Calculated properties

Compound & Symmetry & Functional & Energy of formation [eV per atom] \\
\hline
Rb2CuAsCl6 & P-3m1, trigonal & PET-OMat-S (machine-learned potential) & -1.30 \\